Computed values

compound & symmetry & case & theory & remark & formation energy E$_{f}$ [eV] \\
\hline
ordered Sc$_{0.25}$In$_{0.5}$Al$_{0.25}$N & R$\bar{3}$m & neutral aluminum on the indium site, 32-atom host supercell, chemical potentials taken from the elemental phases & GGA-PBEsol & - & -2.35 \\
Cs$_{4}$Cu$_{2}$SbBi & Amm2 & neutral antimony on the bismuth site, 32-atom host supercell, chemical potentials taken from the elemental phases & HSE06 & doubtful: it includes the strain energy of another functional's geometry & -0.32 \\
Ba$_{3}$Ru$_{4}$Ga$_{4}$ & I$\bar{4}$2m & neutral native gallium interstitial, 33-atom host supercell, chemical potentials taken from the elemental phases & GGA-PBEsol & doubtful & 1.11 \\
Ag$_{5}$Hg$_{4}$P$_{8}$Cl$_{5}$ & C2/m & neutral copper interstitial, 44-atom host supercell, chemical potentials taken from the elemental phases & mBEEF & doubtful: it includes the strain energy of another functional's geometry & 1.21 \\
Y$_{8}$Si$_{5}$As & I$\bar{4}$ & neutral yttrium monovacancy (site 2 of 2), 28-atom host supercell, chemical potentials taken from the elemental phases & GAM & doubtful: it includes the strain energy of another functional's geometry & 3.17 \\
TiSiC$_{2}$ & P$\bar{4}$m2 & neutral titanium on the silicon site, 32-atom host supercell, chemical potentials taken from the elemental phases & SCAN+rVV10 & doubtful: it includes the strain energy of another functional's geometry & 0.19 \\
TiSi4C5 & Imm2 & neutral Ti vacancy, 50-atom cell, from the pure elements & SevenNet-l3i5+D3(BJ) (machine-learned potential) & - & 5.43 \\
Mg$_{3}$Y$_{3}$IrCuZn & P3 & neutral oxygen interstitial, 27-atom host supercell, chemical potentials taken from the elemental phases & r²SCAN & - & -4.65 \\
Ag$_{4}$InBi & F$\bar{4}$3m & neutral bismuth on the silver site, 24-atom host supercell, chemical potentials taken from the elemental phases & HSE06 & doubtful: it includes the strain energy of another functional's geometry & 0.73 \\
V$_{4}$AuAlC$_{2}$ & P$\bar{6}$m2 & neutral carbon monovacancy, 32-atom host supercell, chemical potentials taken from the elemental phases & r2SCAN+SOC & doubtful: it includes the strain energy of another functional's geometry & 2.93 \\
ordered TiW$_{0.5}$Mo$_{0.5}$S$_{4}$ & Pmm2 & neutral molybdenum on the titanium site (site 1 of 2), 24-atom host supercell, chemical potentials taken from the elemental phases & PET-MAD-S 1.6 (machine-learned potential) & doubtful: it includes the strain energy of another functional's geometry & 0.76 \\
CuInHfO4 & Pmc21 & neutral Hf vacancy, 28-atom cell, from the pure elements & r2SCAN-L & doubtful: it includes the strain energy of another functional's geometry & 9.05 \\
La$_{2}$Ni$_{3}$Zn$_{5}$ & P$\bar{4}$m2 & neutral nickel monovacancy (4-fold site), 30-atom host supercell, chemical potentials taken from the elemental phases & PET-OMat-S (machine-learned potential) & - & 0.88 \\
SrAg$_{2}$Al$_{5}$ & Immm & neutral strontium monovacancy, 32-atom host supercell, chemical potentials taken from the elemental phases & HSE06 & doubtful: it includes the strain energy of another functional's geometry & 2.98 \\
CrSn$_{4}$Se$_{8}$ & R$\bar{3}$m & neutral selenium monovacancy (3-fold site), 26-atom host supercell, chemical potentials taken from the elemental phases & r²SCAN & doubtful & 1.17 \\
VSe$_{2}$ & - & neutral selenium monovacancy in a sheet, 36-atom simulation cell, V-rich chemical potentials & PET-OMat-S (machine-learned potential) & - & 0.66 \\
Al4AsSb3 & I-42m & neutral As-on-Al antisite (site 2 of 2), 32-atom cell, from the pure elements & HSE06 & doubtful: it includes the strain energy of another functional's geometry & 1.93 \\
Ba$_{3}$Au$_{9}$Sn$_{2}$ & C2/m & neutral tin monovacancy, 28-atom host supercell, chemical potentials taken from the elemental phases & optPBE-vdW & doubtful: it includes the strain energy of another functional's geometry & 0.83 \\
InGaAl4Sb6 & No. 6 & V_In⁰ defect, 48-atom supercell, referenced to the pure elements & GGA-PBEsol & doubtful & 1.98 \\
CaPtPdGa$_{2}$ & P4/nmm & neutral gallium monovacancy (5-fold site), 30-atom host supercell, chemical potentials taken from the elemental phases & r²SCAN & - & 1.84 \\
RbHgBiBr$_{6}$ & P312 & neutral argon interstitial, 27-atom host supercell, chemical potentials taken from the elemental phases & HSE06 & doubtful: it includes the strain energy of another functional's geometry & 0.50 \\
Zn$_{2}$HfO$_{4}$ & Imma & neutral zinc monovacancy (4-fold site), 28-atom host supercell, chemical potentials taken from the elemental phases & r²SCAN & - & 6.10 \\
Ag$_{9}$BS$_{6}$ & P1 & neutral sulfur monovacancy (site 6 of 6), 32-atom host supercell, chemical potentials taken from the elemental phases & MS0 & doubtful: it includes the strain energy of another functional's geometry & 0.57 \\
Al$_{4}$HfZr$_{2}$C$_{6}$ & R3m & neutral carbon monovacancy (site 1 of 6), 52-atom host supercell, chemical potentials taken from the elemental phases & GGA-PBEsol & doubtful & 0.08 \\
Hf$_{4}$MoC$_{3}$N$_{2}$ & R$\bar{3}$m & neutral hafnium monovacancy (site 1 of 2), 30-atom host supercell, chemical potentials taken from the elemental phases & SG4 & doubtful: it includes the strain energy of another functional's geometry & 6.08 \\
Fe-langasite Ba$_{3}$Fe$_{3}$Si$_{2}$TaO$_{14}$ & - & neutral silicon monovacancy, 46-atom host supercell, chemical potentials taken from the elemental phases & r²SCAN & not the ground state & 11.77 \\
MgYHgTl & F$\bar{4}$3m & neutral yttrium on the magnesium site, 32-atom host supercell, chemical potentials taken from the elemental phases & HSE06 & doubtful: it includes the strain energy of another functional's geometry & -0.22 \\
Co$_{5}$NiCu$_{2}$ & Pmm2 & neutral nickel monovacancy, 32-atom host supercell, chemical potentials taken from the elemental phases & r2SCAN+rVV10 & doubtful: it includes the strain energy of another functional's geometry & 1.78 \\
Na$_{4}$CoO$_{4}$ & P$\bar{1}$ & neutral sodium monovacancy (site 1 of 4), 36-atom host supercell, chemical potentials taken from the elemental phases & r2SCAN+rVV10 & not the ground state; doubtful: it includes the strain energy of another functional's geometry & 3.54 \\
Pb$_{3}$Zr$_{2}$TiO$_{9}$ & P3m1 & neutral lithium interstitial, 30-atom host supercell, chemical potentials taken from the elemental phases & r²SCAN & - & 0.09 \\
Tl$_{3}$In$_{2}$I$_{5}$ & C2/m & neutral indium on the thallium site (site 2 of 2), 30-atom host supercell, chemical potentials taken from the elemental phases & HSE06 & doubtful: it includes the strain energy of another functional's geometry & 0.47 \\
AuCuSn$_{2}$ & P1 & neutral tin on the copper site (site 1 of 3), 24-atom host supercell, chemical potentials taken from the elemental phases & r²SCAN & - & 0.87 \\